Computed values

When beta-uranium disilicide [P6/mmm, hexagonal] ((101̄0) plane strained biaxially by +1%) is calculated with PET-OMat-S (machine-learned potential) (remark: without LO-TO splitting), the highest-frequency Γ mode without LO–TO splitting is 458 cm^-1.